Calculated properties

With DFT (r2SCAN), we obtain for SnCdAg$_2$Se$_2$Te$_2$ (Fmm2, no. 42) (remark: without LO-TO splitting) a highest zone-center phonon frequency of 206 cm-1.
Calculations on In$_2$CdTi$_2$Zr (I4/mmm, no. 139) with hybrid DFT (HSE06) (remark: without LO-TO splitting) yield a highest zone-center phonon frequency of 248 cm-1.
With PET-OMat-S (machine-learned potential), we obtain for Cu$_2$BaP$_4$ (I4/mmm, no. 139) (remark: without LO-TO splitting) a highest zone-center phonon frequency of 474 cm-1.
Calculations on SnThK$_2$S$_4$ (P2/m, no. 10) (fixed Rb$_2$ThSnS$_4$ cell) with hybrid DFT (HSE06) (remark: without LO-TO splitting) yield a highest zone-center phonon frequency of 283 cm-1.
Calculations on Mg2NiAu (Fm-3m) with DFT-PBEsol (remark: without LO-TO splitting) yield a highest zone-center phonon frequency of 296 cm-1.
Calculations on MnSc2O (R3m) with DFT (r2SCAN) (remark: without LO-TO splitting) yield a highest zone-center phonon frequency of 383 cm-1.
Calculations on NiInLa$_2$B$_2$N$_2$ (P$\bar{4}$m2, no. 115) with DFT-PBEsol (remark: without LO-TO splitting) yield a highest zone-center phonon frequency of 1056 cm-1.
With MACE-MPA-0 (machine-learned potential), we obtain for Sr2N2Cl (C2/c) (-3% biaxial strain in the (001) plane) (remark: without LO-TO splitting) a highest zone-center phonon frequency of 1288 cm-1.
Calculations on CdZnSrF$_6$ (P312, no. 149) (biaxially strained by +2% in the (0001) plane) with DFT-PBEsol (remark: without LO-TO splitting) yield a highest zone-center phonon frequency of 413 cm-1.
Calculations on 2H-WTe$_2$ (biaxially strained by +0.8% in the (0001) plane) with r²SCAN+rVV10 (remark: without LO-TO splitting) yield a highest zone-center phonon frequency of 246 cm-1.
With PET-OMAD-S (machine-learned potential), we obtain for Zn$_4$Au$_3$Pd (P4/mmm, no. 123) (remark: without LO-TO splitting) a highest zone-center phonon frequency of 179 cm-1.
Calculations on half-Heusler SnIrTa with hybrid DFT (HSE06) (remark: without LO-TO splitting) yield a highest zone-center phonon frequency of 202 cm-1.